Q: What does WC give for Y2CoMnO6 in R-3 (remark: doubtful: it includes the strain energy of another functional's geometry)?
A: The energy of formation is -2.64 eV/atom.

Q: What does SCAN+rVV10 give for Ir4HgGa3 in P4/mmm?
A: The energy of formation is -0.07 eV/atom.

Q: What does r2SCAN+D3(BJ) give for BiNSe2F6 in Cmmm?
A: The energy of formation is -1.24 eV/atom.

Q: What does DFT-PBEsol give for Cd6BeTe7 in R3m?
A: The energy of formation is -0.32 eV/atom.

Task: estimate the LAK result for BeZn4Se3Te2 in Imm2 (remark: doubtful: it includes the strain energy of another functional's geometry).
Answer: energy of formation -0.71 eV/atom

Q: What does hybrid DFT (HSE06) give for TaVPt8 in Cmmm?
A: The energy of formation is -0.43 eV/atom.

Task: estimate the DFT-PBEsol result for SrPt2Zn3 in C2/m.
Answer: energy of formation -0.53 eV/atom

Task: estimate the hybrid DFT (HSE06) result for Pb3Mg2S5 in I4/mmm.
Answer: energy of formation -0.88 eV/atom

Q: What does PET-MAD-S 1.6 (machine-learned potential) give for In3AlP3As in Pmm2?
A: The energy of formation is -0.44 eV/atom.

Q: What does MACE-MPA-0 (machine-learned potential) give for YGeTeO6 in P312?
A: The energy of formation is -2.06 eV/atom.

Q: What does hybrid DFT (HSE06) give for Ba3GaO in Pm-3m?
A: The energy of formation is -1.20 eV/atom.

Task: estimate the PET-OMat-S (machine-learned potential) result for C2CdN2Se2 in P21/c (remark: doubtful: it includes the strain energy of another functional's geometry).
Answer: energy of formation 0.22 eV/atom

Task: estimate the DFT (r2SCAN) result for RuPtNi3Al5 in P4mm.
Answer: energy of formation -0.78 eV/atom

Task: estimate the DFT (r2SCAN) result for AgCdCO3H in P-6m2.
Answer: energy of formation -0.84 eV/atom

Task: estimate the PET-OMAD-S (machine-learned potential) result for CsCuBr2I in I4/mmm.
Answer: energy of formation -0.96 eV/atom

Q: What does DFT (r2SCAN) give for CaCdZnSi2 in I-4m2?
A: The energy of formation is -0.22 eV/atom.

Task: estimate the DFT (r2SCAN) result for Cr6IrRh in Pm-3.
Answer: energy of formation 0.23 eV/atom

Q: What does PET-OMat-S (machine-learned potential) give for Sr2LiAgIn4Sn2 in Amm2?
A: The energy of formation is -0.38 eV/atom.

Q: What does LAK give for Cs2AgSiBr5Cl in I4mm (remark: doubtful: it includes the strain energy of another functional's geometry)?
A: The energy of formation is -1.34 eV/atom.

Task: estimate the DFT-PBEsol result for BaNiCu2 in R3m.
Answer: energy of formation -0.01 eV/atom

Q: What does PBE+U give for TaRuMn2O8 in Imm2?
A: The energy of formation is -2.19 eV/atom.

Q: What does hybrid DFT (HSE06) give for TaTiCo3Cu in R3m (remark: doubtful: the cells may be in different spin or electronic states, so their differences needn't come from the stated change)?
A: The energy of formation is 0.29 eV/atom.

Q: What does MACE-MPA-0 (machine-learned potential) give for MgHg2ZnSe4 in Ama2?
A: The energy of formation is -0.58 eV/atom.

Task: estimate the RPA@r2SCAN result for V3GaC2 in P63/mmc.
Answer: energy of formation -0.56 eV/atom